Within r2SCAN+rVV10, the etch step (*Ge)2(*GeBr)GeBr + Br2(g) → (*Ge)2GeBr2 + *GeBr2 (Br2 breaking the Ge-Ge dimer bond) on (2×1)-reconstructed Ge(100) surface with each dimer atom capped by a single Br (simulation box with 1.28 nm² in-plane area) is found to have an out-of-plane dipole change per cell with the reaction products still adsorbed (relative to the surface before reaction, positive outwards) of 0.02 e Å.

Within r2SCAN+rVV10, the reaction SiHCl(g) + H* → SiH2Cl* (insertion in a surface bond) at a surface Si atom on H-covered Si(111) (1.15 nm² cell) is found to have a μ_z(TS) − μ_z(initial surface) per cell with z pointing out of the surface of -0.19 e Å, a Hirshfeld partial charge of the reacting H at the TS of -0.05 e and a change in the cell's outward dipole (with the products adsorbed, from the surface before the step) of -0.11 e Å.